DFT results

HSE06 predicts that an O vacancy defect next to a F atom occupying an O lattice site in bromellite (beryllium monoxide) (most stable configuration of each charge state) (remark: its two charges lie on unlike sites or axes; a charge isn't stable at this strain; not checked against measurements) has a CTL (0/-1) referenced to the valence band edge, -2% in-plane biaxial strain on (001) of 7.005 eV. PBEsol on r2SCAN geometries predicts that an excess V atom in non-crystalline Ti47N33O20 (starting positions at the largest voids, after relaxation, mean over sites) (remark: not checked against measurements; a learned potential made the glass; an estimate, as the glass settled further at some sites) has a solution energy relative to bulk V of 0.12 eV. rev-vdW-DF2 predicts that the reaction Pt(CH3)2(Cp)* → Pt(CH3)(Cp)* + CH3* on Si-terminated PtSi(011) (axes b < a < c) (remark: this method missed its lab check) has a forward activation barrier from the adsorbed reactant of 0.49 eV. r2SCAN with HSE06 band edges gives a N interstitial in zircon-type ZrSiO4 (optimal growth conditions for doping, N at -1.03 eV on a chemical-potential scale where the pure element is 0) (remark: a lower state may be missing; an unsure finite-size correction; not checked against measurements) a defect formation energy ΔHD,q (q = +5, EF = EV) of -0.67 eV and a defect formation energy ΔHD,q (q = +4, EF = EV) of -0.38 eV. r2SCAN+rVV10 gives Mg_5 on bare CoSi2(111) terminated by a Si-Co-Si trilayer (most stable horizontal arrangement) a min. d(Mg–Mg), intracluster of 2.83 Å, a shortest adsorbate–Co(surface) distance of 2.53 Å, a net Bader charge of the cluster of 6.19 e, a net spin magnetisation of the cluster by Hirshfeld partitioning of 0.1 Bohr magnetons and a cluster adhesion energy referenced to the unrelaxed gas-phase cluster in its supported shape (positive means bound) of 11.44 eV. r2SCAN predicts that a Zn atom occupying a C lattice site in tungsten hemicarbide (W2C) (space group #162) (most stable of the symmetry-inequivalent sites) (remark: not checked against measurements) has a defect formation energy of dissolved Zn, carbon chemical potential from diamond, Zn from its bulk of 4.32 eV. r2SCAN+rVV10 predicts that α-In2Se3-type AlInSeTe2 monolayer, atomic planes Te/Al/Se/In/Te from bottom to top (the polar form is the one with its fourfold metal below, uniform polarization reversal at fixed lattice, at the transition state) (remark: not checked against measurements) has a closest Al–Se contact around 6-coordinate Al of 2.47 Å, a longest Al-Se distance for 6-coordinate Al of 3.27 Å, a closest Al–Te contact around 6-coordinate Al of 2.72 Å, a longest Al-Te distance for 6-coordinate Al of 2.74 Å, an In–Se interatomic distance around In with 4 nearest neighbours of 2.52 Å and a closest In–Te contact around 4-coordinate In of 2.79 Å. HSE06-D3(BJ)//r2SCAN+rVV10 predicts that the etch step (*Ge)GeF3 + F(g) → *Ge• + GeF4(g) (F• breaking the last Ge-Ge back bond; once the site has reacted with 2 F2) on Ge(110) whose top-layer Ge atoms each carry one F (1.36 nm² slab cell) (remark: not checked against measurements; other bonds change too) has a net reaction energy including product desorption, relative to the separated reactants of -3.34 eV, an energy of the adsorbed product state with respect to the separated reactants of -3.78 eV and an energy of the desorbed gaseous product relative to its adsorbed state of 0.44 eV.